Computed values

| Formula | Space group | Theory | Calculated band gap [eV] |
|---|---|---|---|
| triclinic BaGa2O6Zr | P-1 | HSE | 5.46 |